Calculated properties

* Ba$_{2}$PtTe (space group R-3m): derived from perturbation theory for the dielectric response (r²SCAN) largest principal refractive index 2.82, mean Born charge of Pt -2.25 e
* PbSnS$_{2}$ (space group Pmc2$_{1}$): derived from perturbation theory for the dielectric response (r²SCAN) largest principal refractive index 3.60, mean Born charge of Sn 3.15 e
* Mo$_{2}$O$_{6}$·H$_{2}$O (space group Cmc2$_{1}$): derived from perturbation theory for the dielectric response (r²SCAN) largest principal refractive index 2.43, largest principal Born charge of Mo 10.45 e
* Ag$_{2}$BiInTe$_{4}$ (space group I-42m): derived from perturbation theory for the dielectric response (r²SCAN) largest principal refractive index 3.25, mean Born charge of In 2.79 e
* KGe$_{2}$SbTe$_{4}$ (space group R-3m): derived from perturbation theory for the dielectric response (r²SCAN) largest principal refractive index 5.43, mean Born charge of Sb 7.25 e
* PbSb$_{2}$Te$_{4}$ (space group R-3m): derived from perturbation theory for the dielectric response (r²SCAN) largest principal refractive index 5.92, mean Born charge of Pb 5.73 e
* NiSi$_{3}$P$_{4}$ (space group P-43m): derived from perturbation theory for the dielectric response (r²SCAN) largest principal refractive index 4.11, mean Born charge of Ni -3.60 e
* ScI$_{3}$Cl$_{2}$ (space group C2/c): derived from perturbation theory for the dielectric response (r²SCAN) largest principal refractive index 2.72, largest principal Born charge of Sc 4.45 e
* tetragonal TlInTe$_{2}$: derived from perturbation theory for the dielectric response (r²SCAN) largest principal refractive index 3.48, mean Born charge of In 2.93 e
* WO$_{2}$Br$_{2}$ (space group Cc): derived from perturbation theory for the dielectric response (r²SCAN) largest principal refractive index 2.35, largest principal Born charge of W 9.09 e
* Ba2HfTe2Se2 (space group Pbam): derived from perturbation theory for the dielectric response (r²SCAN) largest principal refractive index 2.90, largest principal Born charge of Hf 7.60 e
* monoclinic wolframite ScNbO$_{4}$: derived from perturbation theory for the dielectric response (r²SCAN) largest principal refractive index 2.29, largest principal Born charge of Sc 5.15 e
* Cs$_{2}$Hg$_{3}$Sn$_{2}$S$_{8}$ (space group P-1): derived from perturbation theory for the dielectric response (r²SCAN) largest principal refractive index 2.34, mean Born charge of Sn 2.96 e
* ScPS$_{4}$ (space group P-1): derived from perturbation theory for the dielectric response (r²SCAN) largest principal refractive index 2.55, largest principal Born charge of Sc 4.24 e
* Rb$_{2}$NiP$_{2}$ (space group Cmcm): derived from perturbation theory for the dielectric response (r²SCAN) largest principal refractive index 3.11, mean Born charge of Ni -0.62 e
* MoO$_{3}$ (space group Pmc2$_{1}$): derived from perturbation theory for the dielectric response (r²SCAN) largest principal refractive index 2.62, largest principal Born charge of Mo 10.44 e
* Zr$_{7}$O$_{9}$F$_{10}$ (space group Pbam): derived from perturbation theory for the dielectric response (r²SCAN) largest principal refractive index 1.94, largest principal Born charge of Zr 7.96 e
* NaBiSn$_{2}$Te$_{4}$ (space group R-3m): derived from perturbation theory for the dielectric response (r²SCAN) largest principal refractive index 5.16, mean Born charge of Bi 6.86 e
* LuNiAs (space group F-43m): derived from perturbation theory for the dielectric response (r²SCAN) largest principal refractive index 4.05, mean Born charge of Ni -1.93 e
* ZrCl$_{4}$ (space group P2$_{1}$/c): derived from perturbation theory for the dielectric response (r²SCAN) largest principal refractive index 1.94, largest principal Born charge of Zr 5.31 e
* 2H-MoS$_{2}$: derived from perturbation theory for the dielectric response (r²SCAN) largest principal refractive index 3.83, mean Born charge of Mo -0.75 e
* HfTe$_{6}$Cl$_{6}$ (space group Pbcm): derived from perturbation theory for the dielectric response (r²SCAN) largest principal refractive index 3.16, largest principal Born charge of Hf 6.40 e
* TaOCl$_{3}$ (space group Immm): derived from perturbation theory for the dielectric response (r²SCAN) largest principal refractive index 2.04, largest principal Born charge of Ta 9.60 e
* TaNbO$_{2}$I$_{4}$ (space group Cm): derived from perturbation theory for the dielectric response (r²SCAN) largest principal refractive index 2.91, largest principal Born charge of Nb 10.02 e
* Cs$_{2}$PtTe$_{2}$ (space group Immm): derived from perturbation theory for the dielectric response (r²SCAN) largest principal refractive index 2.98, mean Born charge of Pt 0.04 e
* ScTeCl (space group C2/m): derived from perturbation theory for the dielectric response (r²SCAN) largest principal refractive index 2.79, largest principal Born charge of Sc 4.27 e
* tetragonal BaZrS$_{3}$: derived from perturbation theory for the dielectric response (r²SCAN) largest principal refractive index 2.90, largest principal Born charge of Zr 7.67 e
* ZrTi$_{2}$S$_{6}$ (space group P-31m): derived from perturbation theory for the dielectric response (r²SCAN) largest principal refractive index 3.86, largest principal Born charge of Zr 7.50 e
* Bi2SnSe4 (space group R-3m): derived from perturbation theory for the dielectric response (r²SCAN) largest principal refractive index 4.62, mean Born charge of Bi 5.65 e
* UMoO6 (space group R3): derived from perturbation theory for the dielectric response (r²SCAN) largest principal refractive index 2.82, largest principal Born charge of Mo 11.63 e
* Rb2PdTe2 (space group Immm): derived from perturbation theory for the dielectric response (r²SCAN) largest principal refractive index 3.21, mean Born charge of Pd 0.35 e
* V$_{2}$O$_{5}$ (space group P4/nmm): derived from perturbation theory for the dielectric response (r²SCAN) largest principal refractive index 2.51, largest principal Born charge of V 8.46 e